Computed values

The reaction O-H* + GeCl4 → O-GeCl3* + HCl (first ligand exchange) on hydroxylated m-HfO₂(1̄11) with 2.3 terminal and 2.3 bridging OH per nm² (calculated in a cell of 1.31 square nanometers) was studied in transition-state theory on rev-vdW-DF2//r²SCAN+rVV10 (remark: r2SCAN+rVV10 missed its lab check on barriers; other bonds change too; the products lie above the transition state; the saddle may be that of another motion), where its log10(k/s⁻¹) for barrier crossing from an intermediate at 100 °C equals 1.3, its log10(k/s⁻¹) for barrier crossing from an intermediate at 200 °C equals 3.9, its log10(k/s⁻¹) for barrier crossing from an intermediate at 300 °C equals 5.6 and its log10(k/s⁻¹) for barrier crossing from an intermediate at 400 °C equals 6.8.
Within transition-state theory on HSE06-D3(BJ)//r²SCAN+rVV10, the reaction O-Si(SiCl3)Cl2* + H2O → O-Si(SiCl3)Cl(OH)* + HCl (co-reactant's ligand exchange; following O-H* + Si2Cl6 → O-Si(SiCl3)Cl2* + HCl; the grafted Si is bonded to one O and two OH of the surface; SiCl3 = trichlorosilyl) on hydroxylated α-Al₂O₃(0001) slab carrying 15.3 bridging OH groups per square nanometre (calculated in a cell of 1.37 square nanometers) (remark: r2SCAN+rVV10 missed its lab check on barriers; the products lie above the transition state; the saddle may be that of another motion) is found to have a log10 surface reaction rate constant (s⁻¹, from the adsorbed state, 300 °C) of 7.9 and a log10 surface reaction rate constant (s⁻¹, from the adsorbed state, 400 °C) of 8.5.
The etch step (*O)3Si(CH3) + HF(g) + H2O(g) → (*O)3SiF + CH4(g) + H2O(g) (HF replacing CH3, with H2O as the proton's relay) on low-cristobalite SiO₂(101) carrying 4.9 single silanol (≡Si–OH) sites per nm² (computational cell spanning 1.63 nm² in the surface plane) was studied in transition-state theory on RPBE//r²SCAN+rVV10 (remark: r2SCAN+rVV10 missed its lab check on barriers; a higher saddle may lie on the way; a lower path may exist; other bonds change too), where its log10 of the elementary-step rate constant in s⁻¹ from the adsorbed state at T = 25 °C equals -29.0, its log10 of the elementary-step rate constant in s⁻¹ from the adsorbed state at T = 250 °C equals -11.6 and its log10 of the elementary-step rate constant in s⁻¹ from the adsorbed state at T = 600 °C equals -2.3.
The etch step (*N)2SiF2 + HF(g) + HF(g) → (*N)SiF3 + *NH + HF(g) (HF breaking the Si-N back bond, with a second HF as the proton's relay; once the site has reacted with 1 HF; the site also has a dative bond to *NH2) on β-phase Si₃N₄(0001) with mixed surface termination, 6.0 NH₂ plus 6.0 NH per nm² (simulation cell with a 1.50 nm² cross-section parallel to the surface) was studied in transition-state theory on rev-vdW-DF2//r²SCAN+rVV10 (remark: r2SCAN+rVV10 missed its lab check on barriers; a barrierless path may exist; a higher saddle may lie on the way; a lower path may exist; the saddle covers only a later part of the step), where its log10 k_ads→TS (s⁻¹) at 25 °C, adsorbed state as reactant equals -8.9, its log10 k_ads→TS (s⁻¹) at 250 °C, adsorbed state as reactant equals 0.3 and its log10 k_ads→TS (s⁻¹) at 600 °C, adsorbed state as reactant equals 5.3.
Within transition-state theory on HSE06-D3(BJ)//r²SCAN+rVV10, the reaction O-Sn(iPr)(NMe2)2* + H2O → O-Sn(iPr)(NMe2)(OH)* + HNMe2 (co-reactant's ligand exchange; following O-H* + Sn(iPr)(NMe2)3 → O-Sn(iPr)(NMe2)2* + HNMe2; the grafted Sn is bonded to one O and two OH of the surface) on hydroxylated (010) surface of β-Ga₂O₃ with terminal and bridging OH densities of 5.8 and 5.8 nm⁻², respectively (cell cross-section 1.37 nm² parallel to the surface) (remark: r2SCAN+rVV10 missed its lab check on barriers; a barrierless path may exist; a higher saddle may lie on the way; the barrier may be largely the molecule's release from another site; the products lie above the transition state; the reference surface relaxed to a lower form) is found to have a log10 k_ads→TS (k in s⁻¹) at 400 °C of 6.5.
The reaction ZnEt2 → ZnEt* + Et* (dissociative adsorption) on single-layer h-BN (calculated in a cell of 1.35 square nanometers) was studied in transition-state theory on HSE06-D3(BJ)//r²SCAN+rVV10 (remark: r2SCAN+rVV10 missed its lab check on barriers), where its log10 surface reaction rate constant (s⁻¹, from the adsorbed state, 300 °C) equals -1.0 and its log10 surface reaction rate constant (s⁻¹, from the adsorbed state, 400 °C) equals 0.8.
Within transition-state theory on rev-vdW-DF2//r²SCAN+rVV10, the reaction ZrCl4 → ZrCl3* + Cl* (dissociative adsorption) on bare amorphous InGaZnO4 (1.16 nm² cell) (remark: r2SCAN+rVV10 missed its lab check on barriers; one patch of a glass that a learned potential made) is found to have a log10 surface reaction rate constant (s⁻¹, from the adsorbed state, 100 °C) of 6.5, a log10 surface reaction rate constant (s⁻¹, from the adsorbed state, 200 °C) of 7.7, a log10 surface reaction rate constant (s⁻¹, from the adsorbed state, 300 °C) of 8.5 and a log10 surface reaction rate constant (s⁻¹, from the adsorbed state, 400 °C) of 9.0.
Within transition-state theory on HSE06-D3(BJ)//r²SCAN+rVV10 with a CCSD(T) cluster correction, the reaction GeH2C4H9* → GeH3* + CH2C(CH3)2(g) (β-hydride elimination; the group's β H atom goes to the Ge atom that bore the alkyl) at the two atoms of one dimer (Ge-GeH2C4H9 and Ge-H) on otherwise H-covered Si(001)-2×1, with its top layer of Ge (calculated in a cell of 2.36 square nanometers) (remark: not checked against measurements) is found to have a decadic logarithm of the unimolecular rate constant in s⁻¹ for barrier crossing at 400 °C of -13.3, a decadic logarithm of the unimolecular rate constant in s⁻¹ for barrier crossing at 600 °C of -7.1, a decadic logarithm of the unimolecular rate constant in s⁻¹ for barrier crossing at 800 °C of -3.2 and a decadic logarithm of the unimolecular rate constant in s⁻¹ for barrier crossing at 1000 °C of -0.6.